DFT results

Compound & Case & Method & Remark & Density of atomic contacts across the interface between film-side O and electrode-side Pt [per nm²] & Minimum distance between O in the film and Pt in the electrode [Å] & Mean separation of film O and electrode Pt atoms in contact across the interface [Å] & Density of atomic contacts across the interface between film-side Ti and electrode-side Pt [per nm²] & Minimum distance between Ti in the film and Pt in the electrode [Å] & Mean separation of film Ti and electrode Pt atoms in contact across the interface [Å] \\
\hline
short-circuited Pt(001)/PbTiO3(001)/Pt(001) capacitor with a tetragonal P4mm film & 25 cation planes thick, ending in TiO2, fcc Pt strained to fit the film, abrupt single-domain model, at the interface that the polarization points away from & r2SCAN+rVV10 & not checked against measurements & 13.3 & 2.07 & 2.07 & 26.6 & 3.05 & 3.05 \\